DFT results

CrFeB₈ (space group Pmn2₁), pressurized to 8 GPa / r2SCAN meta-GGA / density of states within about 0.4 eV of the Fermi energy: 0.178 states/eV per atom
URe₂ (space group P6₃/mmc), +3% [0001] uniaxial strain / HSE06 hybrid DFT / density of states within about 0.4 eV of the Fermi energy: 1.149 states/eV per atom
ordered Ta₀.₅Nb₀.₅Mo₆ (space group R-3) / r2SCAN meta-GGA / density of states within about 0.4 eV of the Fermi energy: 0.519 states/eV per atom
Ti₄VGe₃ (space group I4/mcm), +2.4% uniaxial deformation along [110], cell otherwise fixed / DFT (PBEsol) / density of states within about 0.4 eV of the Fermi energy: 0.902 states/eV per atom / strain energy per atom: 7.956 meV per atom / axial stress under uniaxial loading (tensile positive): 7.082 GPa
ordered Ta₀.₂₅Nb₀.₇₅As (space group P2₁/m), pressurized to 3 GPa / DFT (PBEsol) / density of states within about 0.4 eV of the Fermi energy: 0.506 states/eV per atom
MnAu5 (space group Pmmn), +2.4% biaxial strain in the (100) plane / DFT (PBEsol) / density of states within about 0.4 eV of the Fermi energy: 0.391 states/eV per atom / spin polarization near the Fermi level: -25.30 % / max. atomic spin moment ms: 3.963 μB / average of the two in-plane principal stresses (tension taken as positive): 2.020 GPa
IrAlO₄ (space group I4₁md) / r2SCAN+rVV10 / density of states within about 0.4 eV of the Fermi energy: 0.304 states/eV per atom
Hf₄Pd₂AgAu₅ (space group I4mm), I4mm-ordered, unlike-pair fraction 50% / MGGAC / density of states within about 0.4 eV of the Fermi energy: 0.338 states/eV per atom
MnAl (space group Pm-3m), AFM ↑↑↓↓ / DFT-LDA / density of states within about 0.4 eV of the Fermi energy: 1.150 states/eV per atom / max. atomic spin moment ms: 1.505 μB / ΔE vs. the calculation with initially parallel spins: 75.41 meV per Mn atom [experiment: MnAl (τ, P4/mmm): ordered moment = 1.94 μB (for Mn)]
Hf₂TaMoS₈ (space group P3m1) / rSCAN / density of states within about 0.4 eV of the Fermi energy: 0.332 states/eV per atom
Mo₄ReS₉Te (space group Cm), ε_biax = -0.8% in the (001) plane / r2SCAN+D3(BJ) / density of states within about 0.4 eV of the Fermi energy: 0.429 states/eV per atom / spin polarization near the Fermi level: 11.18 % / max. atomic spin moment ms: 0.548 μB
Sc₈MnCu₂ (space group C2/m) / r2SCAN meta-GGA / density of states within about 0.4 eV of the Fermi energy: 0.907 states/eV per atom
Sc₃SiSe₂ (space group C2/m), C2/m ordering / r2SCAN meta-GGA / density of states within about 0.4 eV of the Fermi energy: 0.347 states/eV per atom / ΔE relative to the C2/c configuration: 0.820 meV per atom
CrPt (space group Pmma), ε_biax = -3% in the (001) plane / MS2 / density of states within about 0.4 eV of the Fermi energy: 0.745 states/eV per atom / max. atomic spin moment ms: 2.313 μB [experiment: unstrained CrPt (CuAuI type, P4/mmm): ordered moment = 2.24 μB (for Cr, 300 K, atomically ordered)]
Nb₃WPt₈ (space group Immm) / DFT (PBEsol) / density of states within about 0.4 eV of the Fermi energy: 0.508 states/eV per atom
MnZn₄Sn (space group R3m), lattice fixed to that of MnCu₄Sn / r2SCAN meta-GGA / density of states within about 0.4 eV of the Fermi energy: 0.466 states/eV per atom / max. atomic spin moment ms: 3.762 μB
Si₃NbO₈ (space group Cmmm) / r2SCAN meta-GGA (remark: doubtful: it relaxed to a cell whose proportions differ from the given one's by over 8%) / density of states within about 0.4 eV of the Fermi energy: 0.118 states/eV per atom
ZrTa₃Si₂C₆ (space group P3m1) / HSEsol / density of states within about 0.4 eV of the Fermi energy: 0.196 states/eV per atom
Ti6NbAl5 (space group P2/m) / LAK / density of states within about 0.4 eV of the Fermi energy: 0.742 states/eV per atom
TaSe₅ (space group Cmcm), ε_biax = -1% in the (100) plane / HSEsol / density of states within about 0.4 eV of the Fermi energy: 0.271 states/eV per atom
Ta₂MoSi₂C₅ (space group P3m1), P3m1-ordered, unlike-pair fraction 43% / r2SCAN meta-GGA / density of states within about 0.4 eV of the Fermi energy: 0.411 states/eV per atom
RhNiPt₂Al₄ (space group Imm2), -2.4% uniaxial deformation along [010], cell otherwise fixed / r2SCAN meta-GGA / density of states within about 0.4 eV of the Fermi energy: 0.393 states/eV per atom / strain energy per atom: 5.338 meV per atom / axial stress under uniaxial loading (tensile positive): -5.549 GPa
BaTa₇O₉ (space group P4/mmm) / HSEsol / density of states within about 0.4 eV of the Fermi energy: 0.139 states/eV per atom / Voigt–Reuss–Hill shear modulus: 159.8 GPa / E_VRH: 395.8 GPa / elastic modulus C11: 584.7 GPa / elastic modulus C12: 111.5 GPa / elastic modulus C13: 117.0 GPa
Ni₂Pd₄Cu₃Al₃ (space group P3m1) / revTPSS / density of states within about 0.4 eV of the Fermi energy: 0.510 states/eV per atom